Computed values

InGaAl2O6 (R3), Cd substituting for Al (site 2 of 2), 1 in 8 by GGA-PBE => lattice constant a 5.121 Å, lattice constant c 13.91 Å, mean distance from the doped site to its 6 nearest neighbours 2.243 Å, change in volume per atom 3.986 %
O4 Sc2 Zn1 (R3m), calcium at the scandium position (6-fold site), 1 in 8 by GGA-PBEsol => lattice constant a 3.389 Å, lattice constant c 25.96 Å, mean distance from the doped site to its 6 nearest neighbours 2.335 Å, change in volume per atom 1.728 %